{"formula": "anatase-type zirconium oxide", "xc": "r2SCAN", "density [g/cm³]": 4.741, "mean distance to the nearest neighbour [Å]": 2.074, "lattice constant a [Å]": 4.015, "lattice constant c [Å]": 10.71, "mean distance from the Zr site to its 6 nearest neighbours [Å]": 2.101, "measured": "ZrO2 (phase not stated): density = 6.1 g/cm³ (ceramic, approximate value)"}